Simulation summary

hexagonal TaCu (P$\bar{6}$m2); HSE06 hybrid DFT; lowest Γ-point phonon frequency excluding acoustic modes (imaginary reported as negative): 105.1 cm⁻¹
tetragonal ordered CuIn$_{0.5}$Ga$_{0.5}$S$_2$ (I$\bar{4}$), [001], [110] shear strain component = +3.6%; HISS; lowest Γ-point phonon frequency excluding acoustic modes (imaginary reported as negative): 78.41 cm⁻¹
orthorhombic ordered AlP$_{0.5}$As$_{0.5}$ (Pmc2$_1$); r2SCAN meta-GGA; lowest Γ-point phonon frequency excluding acoustic modes (imaginary reported as negative): 80.06 cm⁻¹; lattice thermal conductivity at 300 K, averaged over x, y and z: 48.57 W m⁻¹ K⁻¹; Tr(κ$_L$)/3 at 300 K with zero isotopic mass variance: 48.57 W m⁻¹ K⁻¹
BeHgZn2S4 (R3m); r2SCAN meta-GGA; lowest Γ-point phonon frequency excluding acoustic modes (imaginary reported as negative): 28.29 cm⁻¹; average high-frequency dielectric constant: 6.011; direction-averaged n(0): 2.452